{"formula": "Rh", "sg": "Fm-3m, #225", "case": "randomly distributed Ti_Rh substitutional defects, c = 2.9/100 per lattice site, no phonons, direction-averaged", "xc": "r2SCAN + Kubo-Greenwood on PBEsol geometries", "residual resistivity ρ_0 [μΩ cm]": 8.0, "concentration-normalised residual resistivity of the defects [μΩ cm per % of sites]": 2.8}
{"formula": "RuAl", "sg": "Pm-3m, #221", "case": "random distribution of aluminum vacancies, defect site fraction 11.8/100 overall, 24% on Al sites, FM initial guess, static ions, mean over x, y and z, σ = σ_↑ + σ_↓", "xc": "LDA + Kubo-Greenwood on PBEsol geometries", "remark": "spin mixing could raise it; relaxed without spin", "residual resistivity ρ_0 [μΩ cm]": 74.7, "concentration-normalised residual resistivity of the defects [μΩ cm per % of sites]": 6.3}